Calculations on InGaPAs (space group R3m) with PBEsol yield a lattice constant a of 4.069 Å, a cell parameter along the c axis of 20.13 Å, a D_calc of 5.014 g/cm^3, an average distance from each atom to its closest neighbor of 2.469 Å, a shortest Ga–X distance (X in the first shell) of 2.442 Å and a distance from Ga to its farthest first-shell neighbor of 2.450 Å.